Formula  Space group  System  Functional  Remark  Principal ⁴³Ca hyperfine value (smallest in size) [MHz]  Principal ⁴³Ca hyperfine value (middle in size) [MHz]  Principal ⁴³Ca hyperfine value (largest in size) [MHz]
cubic Y2O3  Ia-3  Ca on Y's site next to Hf on Y's site, charge -1, spin 1/2, on the Y site with 6 O at a mean 2.28 Å and the Y site with 6 O at a mean 2.28 Å, about C1 symmetry, nucleus: Ca with 6 O at 2.35 to 2.46 Å, part of the defect, 5.4 Å from the atom with the most spin  HSE  the isotropic part lacks core polarization  -0.44  -0.45  -0.49
wurtzite AlN  P63mc  C on N's site next to Ca on Al's site, charge -1, spin 1/2, about C3v symmetry, nucleus: Ca with 3 N at 2.19 to 2.20 Å and 1 C at 2.25 Å, part of the defect, 2.25 Å from the atom with the most spin  HSE  the isotropic part lacks core polarization  -53.8  -53.8  -78.3